DFT results

Task: estimate the PET-MAD-S 1.6 (machine-learned potential) result for TaSnS₂ (P6₃/mmc, #194).
Answer: formation energy from the elements -0.97 eV atom⁻¹